Computed values

We ran LDA on K2NiF4-type Rb<sub>2</sub>MgF<sub>4</sub> (space group No. 139) (+3% uniaxial strain parallel to [100]) and found that its theoretical direct gap E<sub>g</sub>,dir is 6.643 eV.

We ran PBE0 on CsCaCO3F (space group P-6m2) and found that its theoretical direct gap E<sub>g</sub>,dir is 6.933 eV.